Computed values

m-hafnium(IV) oxide, Lu_Hf-Cuᵢ, charge -1, spin 1/2, about C1 symmetry, nucleus: O with 4 Hf at 2.11 to 2.30 Å, 2.87 Å from the atom with the most spin by HSE (remark: this charge is never the stable one) -> ¹⁷O isotropic hyperfine coupling constant -15.9 MHz, anisotropic part b of the ¹⁷O hyperfine interaction (A∥ = a_iso + 2b) -7.70 MHz, electric quadrupole interaction constant eQV_zz/h of O-17 -0.49 MHz, asymmetry of the EFG tensor 0.40, Voronoi spin population of the atom 0.068 electrons, s-orbital spin population in the atom's PAW sphere 0.002 electrons